Computed values

Formula  Space group  System  Method  Work function Φ [eV]
(10-10)-oriented hexagonal Zr-Sn-Bi compound Zr6SnBi2 surface  P-62m, no. 189  t_film = 20.0 Å  AM05  3.13